PBEsol run on LaScAu4In2 [R-3m, rhombohedral], substitutional Ag impurity at the Au site (14-fold site), 1 of 16 replaced finished: substitution energy = 0.50 eV
r2SCAN run on Ti3Cu2O [P4132, cubic], substitutional Ni impurity at the Cu site, 1 of 8 replaced finished: substitution energy = -0.38 eV
r2SCAN run on Co5Pt7 [Cm, monoclinic], substitutional Fe impurity at the Co site (site 4 of 5), 1 of 15 replaced finished: substitution energy = -0.29 eV
PET-OMat-S (machine-learned potential) run on MgPb3Sn2S6 [P3m1, trigonal], substitutional P impurity at the S site (site 6 of 6), 1 of 18 replaced finished: substitution energy = 1.62 eV
r2SCAN run on Sr3Ag2Zn2P4 [P-3m1, trigonal], substitutional As impurity at the P site (3-fold site), 1 of 12 replaced finished: substitution energy = 0.04 eV
vdW-DF-cx run on wolframite indium niobate, substitutional P impurity at the In site, 1 of 4 replaced (remark: doubtful: it includes the strain energy of another functional's geometry) finished: substitution energy = 1.79 eV
HSE06 run on orthorhombic BaSi2 [Pnma], Au substituting for Si (site 1 of 3), 1 in 32 finished: substitution energy = 0.95 eV
r2SCAN run on YRhPdIn [F-43m], Ir substituting for Rh, 1 in 8 finished: substitution energy = 0.31 eV
HSE06 run on diplatinum silicide (Pt2Si) [P31m, trigonal], substitutional Ta impurity at the Pt site (4-fold site), 1 of 18 replaced (remark: doubtful: it includes the strain energy of another functional's geometry) finished: substitution energy = 2.25 eV
r2SCAN+SOC run on Pd3In [Pm-3m, cubic], substitutional Bi impurity at the Pd site, 1 of 24 replaced (remark: doubtful: it includes the strain energy of another functional's geometry) finished: substitution energy = 0.10 eV
SCAN+rVV10 run on Pd2P [Fm-3m, cubic], substitutional Cu impurity at the Pd site, 1 of 16 replaced (remark: doubtful: it includes the strain energy of another functional's geometry) finished: substitution energy = 0.55 eV
PET-OMat-S+D3(BJ) (machine-learned potential) run on ScTlGeBr6 [P312, trigonal], substitutional In impurity at the Tl site, 1 of 6 replaced finished: substitution energy = 0.47 eV
r2SCAN run on SrPbHf2O6 [Amm2, orthorhombic], substitutional N impurity at the O site (site 4 of 4), 1 of 18 replaced finished: substitution energy = 5.25 eV
r2SCAN+rVV10 run on Ti2Ni [Fd-3m], La substituting for Ti (14-fold site), 1 in 16 finished: substitution energy = 1.94 eV
mBEEF run on Ta3NbV2C6 [P3m1, trigonal], substitutional W impurity at the vanadium site (site 2 of 2), 1 of 8 replaced (remark: doubtful: it includes the strain energy of another functional's geometry) finished: substitution energy = 1.31 eV
PET-OMat-S+D3(BJ) (machine-learned potential) run on strontium orthostannate (Sr2SnO4) [Cmce, orthorhombic], substitutional Te impurity at the Sn site, 1 of 4 replaced finished: substitution energy = 2.63 eV
r2SCAN run on HfNbO4 [P-421m, tetragonal], substitutional F impurity at the O site (next to 2 Hf and 1 Nb), 1 of 16 replaced finished: substitution energy = 0.57 eV
PBEsol run on HfZr2C3 [I4/mmm, tetragonal], substitutional B impurity at the C site (next to 4 Hf and 2 Zr), 1 of 15 replaced finished: substitution energy = 1.10 eV
r2SCAN+rVV10 run on TaNb2WS8 [Pmm2], Sb substituting for S (next to 1 Nb and 2 Ta), 1 in 16 finished: substitution energy = 2.62 eV
r2SCAN run on Heusler Co2MnGa, substitutional Mg impurity at the Mn site, 1 of 8 replaced finished: substitution energy = 1.33 eV
PBEsol run on Sc7AlN8 [Pmmm, orthorhombic], substitutional P impurity at the N site (site 1 of 4), 1 of 16 replaced finished: substitution energy = 3.11 eV
PBEsol run on Ti5Al2N3 [R-3m, rhombohedral], substitutional Hf impurity at the Ti site (site 2 of 3), 1 of 20 replaced finished: substitution energy = 0.46 eV
TPSS run on In2AlAs3 [C2221, orthorhombic], substitutional Si impurity at the As site (next to 2 Al and 2 In), 1 of 12 replaced (remark: doubtful: it includes the strain energy of another functional's geometry) finished: substitution energy = 1.80 eV
MACE-MPA-0+D3(BJ) (machine-learned potential) run on Ag2HgGeTe4 [I-4], Co substituting for Ag (site 1 of 2), 1 in 8 finished: substitution energy = 0.48 eV